DFT results

Formula	Space group	Method	Density of electronic states g(E) within roughly 0.2 eV on either side of the Fermi level [states/eV per atom]
Pt2Al3	I4/mmm	rMGGAC	0.221